Computed values

PBEsol ΔSCF on r2SCAN+rVV10 geometries predicts that a P atom (bonded to 2 Si and 2 Ti of the surface) of reacted PCl3 (split into P (on Si and Ti) and 3 × Cl (on Ti)) on pristine (001) facet of C54-type TiSi$_{2}$ (coverage = 0.64/nm2) (remark: not checked against measurements; the thin slab distorts; the surface is metastable, as it has a lower form; other products may be lower) has a XPS chemical shift of P 2p3/2 vs. P bonded to 3 Cl in PCl$_{3}$(g) (adsorbate-free surface work function added) of -7.27 eV.
PBEsol ΔSCF on r2SCAN+rVV10 geometries predicts that a P atom (bonded to 3 Cl, and to Ru of the surface) of intact adsorbed PCl3 on Ru(0001), with a quarter layer of O in hcp hollows (2×2) (coverage 0.99 per nm²) (remark: not checked against measurements; at best metastable, as a reacted form is lower) has a XPS chemical shift of P 2p3/2 vs. P bonded to 3 Cl in PCl$_{3}$(g) (adsorbate-free surface work function added) of -2.42 eV.